Computed values

Task: estimate the r2SCAN meta-GGA result for tetragonal Al2 Co1 Mn1(100) (I4/mmm).
Answer: surface energy 1.94 J/m²

Q: What does r2SCAN meta-GGA give for trigonal Gd3 La13 O23(01-12) (P3m1)?
A: The surface energy is 0.83 J/m².

Q: What does r2SCAN+rVV10 give for tetragonal Ni1 Po1(001) (P4/nmm) (no spin)?
A: The surface energy is 0.31 J/m².

Q: What does r2SCAN meta-GGA give for cubic spinel Zn2SiO4(110)?
A: The surface energy is 1.03 J/m².

Task: estimate the r2SCAN meta-GGA result for tetragonal Si3 Ti1 W4(301) (I4/mcm).
Answer: surface energy 2.64 J/m²

Q: What does r2SCAN meta-GGA give for the (210) surface of PaN2 (Fm-3m)?
A: The surface energy is 0.15 J/m².

Q: What does r2SCAN meta-GGA give for the (001) surface of orthorhombic Mn2B (Fddd)?
A: The surface energy is 2.78 J/m².

Q: What does r2SCAN meta-GGA give for the (001) surface of Bi2Fe2O7 (Ima2) (remark: perhaps lowered by a distortion)?
A: The surface energy is 0.71 J/m².

Q: What does r2SCAN meta-GGA give for rhombohedral Cs6 Te14 Ti7(0001) (R-3)?
A: The surface energy is 0.28 J/m².

Q: What does r2SCAN meta-GGA give for orthorhombic C1 Fe6 W2(120) (Pmmm)?
A: The surface energy is 2.57 J/m².

Task: estimate the r2SCAN meta-GGA result for hexagonal B8 Nb3 Ti1(10-11) (P6/mmm).
Answer: surface energy 2.83 J/m²

Q: What does r2SCAN meta-GGA give for the (0001) surface of MnIr3 (P63/mmc)?
A: The surface energy is 2.33 J/m².

Q: What does r2SCAN meta-GGA give for the (311) surface of Ba2BiNbO6 (Fm-3m)?
A: The surface energy is 0.75 J/m².

Task: estimate the r2SCAN meta-GGA result for triclinic Rb3K4Mg8Ga8(NO)F48·H2O(-111) (P1).
Answer: surface energy 0.55 J/m²

Task: estimate the r2SCAN+U result for the (001) surface of CuFeGa4O8 (P-1).
Answer: surface energy 1.00 J/m²

Q: What does r2SCAN meta-GGA give for cubic Al1 Li1 Pt1 Ti1(331) (F-43m) (remark: may be polar)?
A: The surface energy is 2.00 J/m².

Q: What does r2SCAN+rVV10 give for tetragonal O2 Se1 Y2(103) (I4/mmm)?
A: The surface energy is 1.04 J/m².

Q: What does r2SCAN meta-GGA give for hexagonal C4 Mo1 Re4 W1(10-15) (P-6m2)?
A: The surface energy is 3.89 J/m².

Q: What does r2SCAN meta-GGA give for hexagonal Ag1 F1 N1 O3 Rb1(0001) (P-6m2)?
A: The surface energy is 0.23 J/m².

Q: What does r2SCAN+rVV10 give for the (21-31) surface of S (R-3)?
A: The surface energy is 0.18 J/m².

Q: What does r2SCAN meta-GGA give for monoclinic Co3 Fe5 Ni2(20-1) (P2/m)?
A: The surface energy is 2.39 J/m².

Q: What does r2SCAN+rVV10 give for tetragonal Bi4 Ca1 Fr4 Sr3(001) (P-42m)?
A: The surface energy is 0.19 J/m².

Task: estimate the r2SCAN meta-GGA result for tetragonal Ni1 Pd2 Zn1(100) (P4/mmm).
Answer: surface energy 1.57 J/m²

Task: estimate the r2SCAN+rVV10 result for the (001) surface of BiSbCl8 (Pnma).
Answer: surface energy 0.10 J/m²